Computed values

Within r2SCAN meta-GGA, tetragonal CaPt₃B (space group P4mm, tetragonal) is found to have a density of states within about 0.2 eV of the Fermi level of 0.319 states/eV per atom.